Simulation summary

Formula & Space group & Theory & Calculated band gap E$_{g}$ [eV] \\
\hline
thorium brannerite (ThTi$_{2}$O$_{6}$) & - & r2SCAN+rVV10 & 3.44 \\
Cu2 Ga2 Te5 Zn1 & C2, monoclinic & hybrid DFT (HSE06) & 1.36 \\
As11 P3 Sr3 & P2$_{1}$, monoclinic & hybrid DFT (HSE06) & 1.81 \\
Ag1 Be3 S5 Sc1 & R3m, rhombohedral & hybrid DFT (HSE06) & 1.91 \\